compound & symmetry & method & density [g/cm³] & mean distance to the nearest neighbour [Å] & lattice constant a [Å] & lattice constant c [Å] & mean distance from the Al site to its 8 nearest neighbours [Å] \\
\hline
Ba$_2$ZnAl & P4/mmm, tetragonal & r²SCAN & 4.319 & 3.579 & 5.887 & 4.071 & 3.579 \\